Simulation summary

Task: estimate the DFT (r2SCAN) result for a neutral O vacancy defect in Cu3Ta4O12 (space group #155) (in the oxygen-rich limit).
Answer: defect formation enthalpy ΔH_f 3.09 eV

Task: estimate the DFT (r2SCAN) result for CaY3Si8CN13 (space group #143).
Answer: compression modulus 174 GPa